{"formula": "Cs2Hg3Ge2S8", "sg": "P-1", "xc": "PET-OMAD-S (machine-learned potential)", "atomic volume [Å³/atom]": 27.8}
{"formula": "BaO₁₄Sb₄Sr₃", "sg": "Amm2, #38", "xc": "DFT (PBEsol)", "atomic volume [Å³/atom]": 14.4}
{"formula": "AgCuHfIn", "sg": "F4̄3m, #216", "xc": "PET-OMAD-S (machine-learned potential)", "atomic volume [Å³/atom]": 17.3}
{"formula": "B₂CoNi", "sg": "Pmc2₁, #26", "xc": "DFT (PBEsol)", "atomic volume [Å³/atom]": 7.7}
{"formula": "HfRhAs", "sg": "Pnma", "xc": "DFT (PBEsol)", "atomic volume [Å³/atom]": 15.9}
{"formula": "Sc6Ru5Ag", "sg": "Immm", "xc": "DFT (PBEsol)", "atomic volume [Å³/atom]": 16.3}
{"formula": "Na3LiWO5", "sg": "P-1", "xc": "PET-OMAD-S (machine-learned potential)", "atomic volume [Å³/atom]": 11.6}
{"formula": "CoLaPdSb₂", "sg": "P4/nmm, #129", "xc": "MACE-MPA-0 (machine-learned potential)", "atomic volume [Å³/atom]": 21.4}
{"formula": "CrIr₅", "sg": "Amm2, #38", "xc": "DFT (r2SCAN)", "atomic volume [Å³/atom]": 13.8}
{"formula": "As₄Hf₄Ir₃Rh", "sg": "P4̄3m, #215", "xc": "DFT (PBEsol)", "atomic volume [Å³/atom]": 18.5}
{"formula": "Al₂As₄SiZn", "sg": "I4̄2m, #121", "xc": "DFT-LDA", "atomic volume [Å³/atom]": 21.6}
{"formula": "Cl₅Fr₄IK₂", "sg": "P3̄m1, #164", "xc": "PET-MAD-S 1.6 (machine-learned potential)", "atomic volume [Å³/atom]": 42.1}